HSE06 predicts that the complex formed by a substitutional nitrogen impurity at the oxygen site and an oxygen monovacancy in α-Al$_{2}$O$_{3}$ [R$\bar{3}$c, rhombohedral] (charge +2, spin 1/2, about C1 symmetry, nucleus: Al with 5 O at 1.86 to 1.97 Å and 1 N at 2.00 Å, 2.0 Å from the atom with the most spin) (remark: the isotropic part lacks core polarization) has a ²⁷Al isotropic hyperfine coupling constant of -9.91 MHz and an axial part b of the aluminum-27 hyperfine interaction (A∥ = A$_{iso}$ + 2b) of 2.34 MHz.
HSE06 predicts that O on N's site next to a vacancy of N in wurtzite AlN [P63mc] (charge -1, spin 1/2, about Cs symmetry, nucleus: Al with 4 N at 1.88 to 1.91 Å, 3.44 Å from the atom with the most spin, mean of 2 alike) (remark: the isotropic part lacks core polarization) has a ²⁷Al isotropic hyperfine coupling constant of 15.8 MHz and an axial part b of the aluminum-27 hyperfine interaction (A∥ = A$_{iso}$ + 2b) of 1.12 MHz.